Mo4S5Se2Te in Pm, 2D slab, 2 layers | r2SCAN+D3(BJ) (remark: doubtful) | IP 4.81 eV
ZnMoO4 (zinc molybdenum oxide) in P21/c, (010) facet, 10.2 Å film | r2SCAN+SOC | IP 7.92 eV
MgBe2S3 in Cc, (010) surface, 5.5 Å film | LAK | IP 6.21 eV
LaCrS3 (lanthanum chromium sulfide) in Pnma, (001) facet, 13.0 Å film | PBEsol | IP 4.56 eV
BaCuSbSe3 in P21/m, (010) facet, 8.2 Å film | HSE06 | IP 4.67 eV
Cd4MnS4Se in I-4, (100) facet, 4.6 Å film | r2SCAN | IP 5.83 eV
ClF2K in R-3m, (11-20) facet, 8.6 Å film | r2SCAN+D3(BJ)-ATM | IP 6.83 eV
Zn2CdTe3 (zinc cadmium telluride) in Cmc21, (100) facet, 13.1 Å film | PBEsol | IP 5.33 eV
GaIn3SSe3 in Pm, 2D slab, 1 layer | HSE06+D3(BJ) (remark: doubtful) | IP 6.40 eV
Ca4FeO5 (calcium iron oxide) in I4/m, (100) facet, 7.3 Å film | HSE06 | IP 2.94 eV
Ge3Si2Sn in C2/m, (100) facet, 17.2 Å film, hydrogen-capped | HSEsol | IP 4.73 eV
InSnI3 in R-3, (11-20) surface, 8.0 Å film | HSE06 | IP 5.79 eV
Pb5S2SeTe2 in C2/m, (010) facet, 8.7 Å film | GAM | IP 4.54 eV
BaZnO2 (barium zinc oxide) in Pna21, (100) facet, 15.8 Å film | r2SCAN | IP 2.63 eV
ordered Cs0.2Rb0.8F in C2/m, (100) facet, 17.4 Å film | optPBE-vdW | IP 5.34 eV
MgLa2MnO6 (magnesium lanthanum manganese oxide) in R-3, (11-20) facet, 5.5 Å film | HSE06 | IP 6.87 eV